Simulation summary

According to DFT-PBE, CuAlSiSe₄ (space group I4̄) (ε_biax = -1.5% in the (001) plane) has an energy relative to the unstrained cell of 2.085 meV/atom and a mean in-plane stress, positive in tension of -1.007 GPa.
According to PET-OMat-S (machine-learned potential), AgCu₂Sn (space group Pmm2) (under uniaxial strain of -0.75% in the [001] direction) has an energy relative to the unstrained cell of 0.109 meV/atom and a uniaxial stress, positive in tension of -0.278 GPa.
According to MACE-MPA-0 (machine-learned potential), TiWSi₄ (space group Amm2) (under uniaxial strain of -1.2% in the [001] direction) (remark: doubtful: it relaxed to a cell whose proportions differ from the given one's by over 8%) has an energy relative to the unstrained cell of 0.745 meV/atom and a uniaxial stress, positive in tension of -1.428 GPa.
At the CHGNet 0.3.0 (machine-learned potential) level, Pb₂ZrHfO₆ (space group Pmm2) (under uniaxial strain of -0.8% in the [001] direction) shows an energy relative to the unstrained cell of 0.343 meV/atom and a uniaxial stress, positive in tension of -0.921 GPa.
According to MACE-MPA-0 (machine-learned potential), CoNi₄Si₁₀ (space group I4/mmm) (+1% equibiaxial strain in (001), other strain components zero) has an energy relative to the unstrained cell of 2.979 meV/atom and a mean in-plane stress, positive in tension of 3.456 GPa.
According to GFN1-xTB (tight binding), In₃P₂As (space group Cm) (ε_biax = -2% in the (001) plane) has an energy relative to the unstrained cell of 6.683 meV/atom and a mean in-plane stress, positive in tension of -1.973 GPa.
At the PET-OMat-S (machine-learned potential) level, ZrTa6C7 (space group R-3m) (+1.5% biaxial strain in the (0001) plane, other dimensions held) shows an energy relative to the unstrained cell of 10.55 meV/atom and a mean in-plane stress, positive in tension of 9.583 GPa.
At the PET-OMat-S+D3(BJ) (machine-learned potential) level, 1T-HfSe₂ (ε_biax = -0.5% in the (0001) plane) shows an energy relative to the unstrained cell of 0.520 meV/atom and a mean in-plane stress, positive in tension of -0.713 GPa.
According to DFT-PBE, Ta₂TiC₃ (space group P3̄m1) (ε_biax = -0.75% in the (112̄0) plane) has an energy relative to the unstrained cell of 2.466 meV/atom and a mean in-plane stress, positive in tension of -4.832 GPa.
At the MACE-MPA-0 (machine-learned potential) level, SnSiO₄ (space group Cmmm) (under +1.5% shear between [010] and [100]) shows an energy relative to the unstrained cell of 0.518 meV/atom and a shear stress of 1.086 GPa.
At the MEAM (force field) level, CoNi₂ (space group P3̄m1) (under +4.5% shear between [11̄00] and [0001]) shows an energy relative to the unstrained cell of 5.404 meV/atom and a shear stress of 3.449 GPa.
According to PET-OMat-S (machine-learned potential), baddeleyite-type TiO₂ (ε_biax = -0.5% in the (010) plane) has an energy relative to the unstrained cell of 0.361 meV/atom and a mean in-plane stress, positive in tension of -1.218 GPa.